HSE06 on r2SCAN+rVV10 geometries gives layered hexagonal (held flat) Al0.75Sc0.25N with Lu on 12.5% of the cation sites (stress-free, one quasi-random Al30Sc12Lu6N48 cell) (remark: not checked against measurements) a ΔE vs. wurtzite (B4) of 96.8 meV per formula unit. GGA-PBEsol gives cubic zinc-blende GaN with 4.17% of the cations substituted by Y (fully relaxed, single Ga₄₆Y₂N₄₈ SQS) (remark: not checked against measurements) a ΔE vs. wurtzite (B4) of 17.7 meV per formula unit. LDA predicts that zinc blende Al0.67Sc0.33N with Zn on 18.8% of the cation sites and compensating vacancies on 6.25% of the N sites (stress-free, one quasi-random Al23Sc16Zn9N45 cell) (remark: not checked against measurements) has a ΔE vs. wurtzite (B4) of 120.9 meV per formula unit. HSE06 on r2SCAN+rVV10 geometries predicts that layered hexagonal (held flat) AlN with Nd on 25% of the cation sites (stress-free, one quasi-random Al36Nd12N48 cell) (remark: not checked against measurements) has a ΔE vs. wurtzite (B4) of 311.1 meV per formula unit. r²SCAN predicts that cubic zinc-blende Ga₀.₇₅Sc₀.₂₅N with 4.17% of the cations substituted by Gd (fully relaxed, single Ga₃₄Sc₁₂Gd₂N₄₈ SQS) (remark: not checked against measurements) has a ΔE vs. wurtzite (B4) of 63.6 meV per formula unit. GGA-PBEsol gives layered hexagonal (held flat) ZnO with Ca on 25% of the cation sites (stress-free, one quasi-random Zn36Ca12O48 cell) (remark: not checked against measurements) a ΔE vs. wurtzite (B4) of 79.2 meV per formula unit. r²SCAN gives Zn+Zr co-substituted rocksalt AlN (cation-site fractions: 12.5% Zn, 12.5% Zr) (fully relaxed, single Al₃₆Zn₆Zr₆N₄₈ SQS) (remark: the same calculation in r2SCAN+rVV10 missed its lab check) a ΔE vs. wurtzite (B4) of 314.1 meV per formula unit. HSE06 on r2SCAN+rVV10 geometries gives ZB AlN containing 12.5% calcium and 12.5% zirconium (cation basis) (fully relaxed, single Al₃₆Ca₆Zr₆N₄₈ SQS) (remark: not checked against measurements) a ΔE vs. wurtzite (B4) of 82.1 meV per formula unit.